Calculated properties

[PBEsol] Mg4RhCu (I422), +6.75% shear strain between [110] and [001]: density of states within about 0.2 eV of the Fermi level = 0.272 states/eV per atom, energy relative to the unstrained cell = 9.599 meV/atom, shear stress = 2.542 GPa